1. GaMoF₆ in R3̄: DFT-HSE06 electronic permittivity 2.37, refractive index 1.54, birefringence 0.016, reflectance below the gap 0.045, electronic polarisability 7.62 Å³ per formula unit
2. SrInF₅ in C2/c: DFT-r2SCAN rms displacement at 298 K (F, a) 0.098 Å, rms displacement at 298 K (F, b) 0.101 Å, rms displacement at 298 K (F, c) 0.107 Å
3. YP₃O₉ in Cc: DFT-r2SCAN (remark: without LO-TO splitting) highest zone-center phonon 1324 cm-1
4. pyrite-type RuS₂ in Pa3̄: DFT-r2SCAN highest mode slope 3.5 cm-1/GPa, highest mode Gruneisen parameter 1.51, least Gruneisen parameter of modes from 50 cm-1 0.89, bulk modulus 183 GPa